We ran GGA-PBE on tetragonal PbBi in P4/mmm and found that its volume is 32 Å³ per atom.

We ran GGA-PBEsol on monoclinic GeHfSn2Si2N8 in Pm and found that its volume is 14 Å³ per atom.